[r2SCAN] monoclinic Sc₄PAsBi₂ (P2/m, monoclinic): density = 6.326 g/cm³, nearest-neighbor distance averaged over all atoms = 2.779 angstrom, a-axis length = 6.886 angstrom, cell length b = 3.976 angstrom, c = 7.126 angstrom, ∠(a, c) of the conventional cell = 108.8 °
[PBEsol] tetragonal Li₄OI₂ (I4/mmm, tetragonal): density = 3.951 g/cm³, nearest-neighbor distance averaged over all atoms = 2.206 angstrom, a-axis length = 4.061 angstrom, c = 15.17 angstrom, average distance from the Li site to its first coordination shell = 1.973 angstrom
[PBEsol] orthorhombic Ti₆Nb₂VZn₃ (Cmmm, orthorhombic): density = 6.392 g/cm³, nearest-neighbor distance averaged over all atoms = 2.695 angstrom, a-axis length = 4.529 angstrom, cell length b = 13.62 angstrom, c = 6.062 angstrom, V–neighbour distance averaged over the 8 closest atoms = 2.692 angstrom
[HSE06] CdZnTe2 (Cm): density = 5.612 g/cm³, nearest-neighbor distance averaged over all atoms = 2.707 angstrom, a-axis length = 14.87 angstrom, cell length b = 4.478 angstrom, c = 7.808 angstrom, ∠(a, c) of the conventional cell = 99.79 °